Mg2Ni6B (Fm-3m) was studied in r2SCAN meta-GGA, where its volume magnetization μ0M equals 0.066 T and its spin polarisation P(EF) equals -77 %.
K3CeNb2O8 (P-3m1) was studied in r2SCAN+U, where its volume magnetization μ0M equals 0.045 T.